{"formula": "hexagonal CaZnSi (calcium zinc silicide)", "sg": "P6_3/mmc", "xc": "MS-PBEl", "density of states within about 0.2 eV of the Fermi level [states/eV per atom]": 0.214}
{"formula": "tetragonal SnCd3SeTe3", "sg": "P4/mmm", "xc": "HSEsol", "density of states within about 0.2 eV of the Fermi level [states/eV per atom]": 0.178}
{"formula": "trigonal Lu3Sb2S", "sg": "P-3m1", "xc": "OFR2", "density of states within about 0.2 eV of the Fermi level [states/eV per atom]": 0.252}
{"formula": "tetragonal BaZn2PtAu intermetallic", "sg": "I4mm", "xc": "rVV10", "density of states within about 0.2 eV of the Fermi level [states/eV per atom]": 0.432}
{"formula": "orthorhombic Nb2PdSi2 (niobium palladium silicide)", "sg": "Immm", "xc": "MS1", "density of states within about 0.2 eV of the Fermi level [states/eV per atom]": 0.303}
{"formula": "tetragonal LaAuAgGe2 (lanthanum gold silver germanide)", "sg": "I-4m2", "xc": "r²SCAN-L", "density of states within about 0.2 eV of the Fermi level [states/eV per atom]": 0.279}
{"formula": "hexagonal TaRhCo intermetallic", "sg": "P6_3/mmc", "xc": "rSCAN", "density of states within about 0.2 eV of the Fermi level [states/eV per atom]": 0.907}
{"formula": "trigonal Ga4N3As", "sg": "P3m1", "xc": "DFT-LDA", "density of states within about 0.2 eV of the Fermi level [states/eV per atom]": 0.114}